According to r²SCAN+rVV10, the ligand transfer F* + Al(CH3)3 → CH3* + AlF(CH3)2, which hands CH3 to a top In atom (originally bonded to 3 O and 3 F; already with 1 CH3 in place of as many F) on fluorinated bixbyite In$_{2}$O$_{3}$(111) with 3.4 F/nm² (1.78 nm² slab cell) (remark: not checked against measurements; other bonds change too) has a net reaction energy including product desorption, relative to the separated reactants of -0.14 eV, a reaction energy before product desorption, relative to the separated reactants of -2.70 eV and a desorption energy (E$_{des}$) of the gas-phase product of 2.57 eV. According to HSE06 hybrid DFT, the (O$_{C}$ + Ti$_{Si}$) complex in 4H-silicon carbide (minimum-energy configuration at every charge state) (remark: the spin is unsure; not checked against measurements) has a lowest principal value of the force dipole tensor at defect charge q = 0 (positive when it dilates the crystal) of 0.4 eV, an intermediate eigenvalue of the elastic dipole tensor in charge state 0 (positive for lattice expansion) of 2.0 eV and a largest principal value of the elastic dipole tensor in charge state 0 (positive for lattice expansion) of 22.9 eV. At the ωB97M-V//ωB97X-D3(BJ) level, Ti(NH$_{2}$)$_{3}$Br + NH$_{3}$ → Ti(NH$_{2}$)$_{4}$ + HBr (gas-phase protonolysis) (remark: this method missed its lab check on transition metals' reaction enthalpies) shows a molar reaction enthalpy Δ$_{r}$H at T = 298 K of 100.0 kJ mol⁻¹, a reaction Gibbs free energy (T = 100 °C, p = 1 bar) of 98.1 kJ mol⁻¹, a reaction Gibbs free energy (T = 200 °C, p = 1 bar) of 97.2 kJ mol⁻¹, a reaction Gibbs free energy (T = 300 °C, p = 1 bar) of 96.0 kJ mol⁻¹ and a reaction Gibbs free energy (T = 400 °C, p = 1 bar) of 94.6 kJ mol⁻¹. At the optB88-vdW//rev-vdW-DF2 level, the reaction PtF6* + Si(CH3)3* → PtF5* + SiF(CH3)3* on Pt(111) (remark: this method puts whole depositions too far uphill) shows a reaction energy relative to isolated adsorbed species, without coadsorbate interactions of -1.32 eV. At the r2SCAN meta-GGA level, an O atom (bonded to 1 Ga and 3 Zn; 3.31 Å from the defect) at an O vacancy (charge 0; the missing O was bonded to 4 Zn; nearest metals Zn at 1.5 Å, Zn at 1.6 Å, Zn at 1.9 Å, Zn at 2.2 Å and Zn at 3.1 Å) in Ga-Zn-O in the amorphous phase (Ga:Zn at. ratio 1:2) (remark: not checked against measurements; a learned potential made the glass; with the core hole its sign may differ) shows an O 1s binding energy shift in the initial-state approximation, relative to the O mean in the pristine film of 0.36 eV and an O 1s binding energy shift in the initial-state approximation, relative to the same atom without the defect of 0.05 eV. According to B3LYP-D4/C-PCM, the first transition state in the aqueous cleavage of the Sc-O bond of Sc(OH)F(H2O)-OSc(OH)2(H2O) (a cluster model of Sc2O3) by HCl (3 further explicit waters, etchant at 1 mol/L, its parts already together, a path on which the metal first binds the new group; at this point: Sc-Cl forms) has an imaginary-mode frequency ν$_{i}$ (magnitude) of 81 cm⁻¹, a Sc···Cl distance for the bond being formed of 3.165 Å and an attack angle relative to the bond to the leaving group of 78 deg. According to r2SCAN meta-GGA, interstitial H near the interface of Hf0.5Zr0.5O2/SiO2 on Si(001) (0.6 Å into the amorphous SiO2 from interface 2, the first interface of SiO2 with Hf0.5Zr0.5O2, bonded to 1 O at charge +1, bonded to 1 Hf at charge -1, Fermi level at the VBM of Si, against H2 molecules) (remark: one site in one model; its depth differs with its charge; not checked against measurements) has a formation energy of the defect with charge q = -1 of 0.39 eV. According to LAK on r²SCAN geometries, F-43m SiGe containing 7.3×10²⁰ cm⁻³ of Zn_Ge defects (3.12% of Ge sites) (ordered alloy, periodically repeated neutral dopants, lattice constants fixed at the undoped r2SCAN values, no SOC) (remark: not checked against measurements; the band is ill-defined at some k-points; the mass is rough, as the band is strongly mixed) has a Fermi velocity relative to that of the undoped band, corrected for supercell zone folding of 0.94. According to G0W0@ωB97X-D3(BJ)//ωB97X-D3(BJ), gaseous Si(nPr)F2 (name: difluoro(propyl)silicon) (remark: not checked against measurements) has a binding energy of occupied level 19 counted down from the HOMO, degenerate levels counted once of 37.5 eV. At the r²SCAN ΔSCF on r²SCAN+rVV10 geometries level, an N atom (bonded to 2 C and Ti; one of 2 alike) of intact adsorbed Ti(NMe2)4 on bare Ge(100), with buckled dimers (p(2×2)) (coverage 0.78 per nm²) (remark: not checked against measurements) shows an initial-state part of the N 1s shift (relative to N bonded to 2 C and Ti in gaseous Ti(NMe2)4) of 1.98 eV. At the r²SCAN+rVV10//rev-vdW-DF2 level, N$_{2}$H$_{4}$(ads) on Ru(0001) at a preadsorbed DMBD coverage of 1.3 nm⁻² (1.59 nm² cell, dmbd: 2,3-dimethylbutadiene) (remark: the same calculation in rev-vdW-DF2 missed its lab check on clean surfaces; the clean surface's cell may differ in width) shows an E$_{ads}$ − E$_{ads}$(clean surface), positive if weaker of 0.29 eV. At the ωB97M-V/SMD//B3LYP-D4 with no outer waters level, the ligand substitution reaction [Rh(H$_{2}$O)$_{6}$]³⁺ + C$_{6}$H$_{5}$N$_{3}$ → [Rh(C$_{6}$H$_{5}$N$_{3}$)(H$_{2}$O)$_{5}$]³⁺ + H$_{2}$O in water (ligand, in any protonation state: benzotriazole) (remark: this method missed its lab check; the method's mean absolute error on like measurements is 9.3 log units) shows a log K for binding at 25 °C of 7.0 and a standard reaction free energy ΔG° at 25 °C of -39.9 kJ mol⁻¹. According to DFT (PBEsol), Mn$_{Hf}$ in baddeleyite-type hafnium oxide (defect charge -2, spin magnetic moment 5 μ$_{B}$) has a d(Mn–O) to the closest O atom of 2.05 Å, a radial force constant of the shortest Mn–O pair of 3.7 eV/Å², a separation of manganese from its 2nd nearest neighbouring oxygen atom of 2.07 Å, a bond-stretching force constant between manganese and its 2nd closest oxygen atom of 2.9 eV/Å², a Mn–O distance (3rd nearest O atom) of 2.18 Å and a Mn–O stretching force constant for the 3rd nearest O atom of 0.9 eV/Å². At the LAK on r²SCAN geometries level, an O atom (bonded to 2 Ga and 1 Zn; 3.51 Å from the defect) at interstitial H (charge -1; as H on metal; nearest metals In at 1.7 Å, Ga at 1.8 Å, Ga at 2.5 Å, Zn at 3.1 Å and Ga at 3.4 Å) in amorphous In-Ga-Zn-O (In:Ga:Zn = 1:2:1) (remark: such values missed their lab check; a learned potential made the glass; usually not the lowest form at this charge; includes a lasting rearrangement of the glass) shows an electric quadrupole coupling constant C_Q of the O-17 nucleus of 5.68 MHz. At the r2SCAN meta-GGA level, C on O's site next to Si on Zr's site in monoclinic ZrO2 in P21/c (charge +3, at a 3-fold site of O, C1 symmetry, local vibrational mode: the highest of 3, mainly a stretch of O-C) (remark: its lab check passed, but had no case like this) shows a ¹²C→¹³C isotope shift of the harmonic frequency for the defect's C atom of -30.9 cm⁻¹, an isotopic shift Δν in the harmonic approximation (³⁰Si relative to ²⁸Si at the Si atom of the defect) of -0.8 cm⁻¹ and a Δω$_{harm}$ (¹⁶O → ¹⁸O at an O site 1.33 Å from the defect C) of -21.9 cm⁻¹. According to r²SCAN-D4/SMD//B3LYP-D4 with 12 explicit outer waters, the aqueous equilibrium [Mg(C4H5O6)(H2O)5]⁺ ⇌ [Mg(C4H4O6)(H2O)5] + H⁺ (ligand, in any protonation state: L-tartrate) (remark: the same calculation in ωB97M-V/SMD missed its lab check; the method's mean absolute error on like measurements is 2.6 log units) has a negative base-10 logarithm of the acid dissociation constant at 25 °C of -2.4.